Simulation summary

Within HSE06, HfNb₂Mo₃ [P4/mmm] is found to have a DOS within ~0.4 eV of E_F of 0.901 states/eV per atom.

Within HSE06, the point defect Pt_Pd (9-fold site) in Pd₃Te₂ [Cmcm] (8.33% Pt) is found to have a DOS within ~0.4 eV of E_F of 0.406 states/eV per atom.

S substituting for Se in YBiSe [P4/nmm] (12.5% S) was studied in r2SCAN (remark: doubtful: the k-mesh, or the interpolation on it, may be too coarse), where its DOS within ~0.4 eV of E_F equals 0.100 states/eV per atom.

Ir₄NbSn₇ [Fd3̄m] (far pair) was studied in HSE06 (remark: doubtful), where its DOS within ~0.4 eV of E_F equals 0.306 states/eV per atom.

The point defect Bᵢ (q = 0) in Ca₃AuAl₃Ge₂ [P31m] (27-atom cell) was studied in PBEsol, where its DOS within ~0.4 eV of E_F equals 0.272 states/eV per atom.

Within vdW-DF-cx, a neutral La vacancy in La2NiIn10 [I4/mmm] (26-atom cell) (remark: doubtful) is found to have a DOS within ~0.4 eV of E_F of 0.352 states/eV per atom.

Within mBEEF, the point defect Ag_Mg in Mg₂Ni₃As [P6₃/mmc] (1 in 12) is found to have a DOS within ~0.4 eV of E_F of 0.480 states/eV per atom.

The point defect W_Zr (site 2 of 2) in LaZr₄Se₈ [R3̄m] (1 in 16) was studied in r2SCAN, where its DOS within ~0.4 eV of E_F equals 0.382 states/eV per atom.

Within PBEsol, Sr₂CaZn₃Sn₄ [C222] is found to have a DOS within ~0.4 eV of E_F of 0.288 states/eV per atom.

P substituting for S in Pd3S [Cmcm] (25% P) was studied in r2SCAN, where its DOS within ~0.4 eV of E_F equals 0.530 states/eV per atom.

ordered Y₂HfAs₂.₅P₀.₅ [Cm] was studied in r2SCAN, where its DOS within ~0.4 eV of E_F equals 0.262 states/eV per atom and its alloy formation enthalpy from the P3̄m1 parent compounds Y₂HfP₃ and Y₂HfAs₃ equals -0.282 meV atom⁻¹.

Within LDA, B20 NiSi [P213] is found to have a DOS within ~0.4 eV of E_F of 0.354 states/eV per atom.